* GaSb [F-43m], in biaxial tension in (110), equal strains in the plane, free along its normal: DFT (r2SCAN) (remark: not checked against measurements) ideal biaxial strength (first peak of the true stress) 9.12 GPa, engineering biaxial strain at the peak stress 16 %, ratio of the ideal strength to the biaxial modulus 0.078
* PtAl$_{2}$ [Fm$\bar{3}$m], C1 (fluorite) structure, balanced biaxial tensile strain in (110), out-of-plane lattice spacing relaxed: DFT (r2SCAN) (remark: not checked against measurements; in r2SCAN an instability sets in before the peak) ideal biaxial strength (first peak of the true stress) 5.46 GPa, engineering biaxial strain at the peak stress 5 %, ratio of the ideal strength to the biaxial modulus 0.028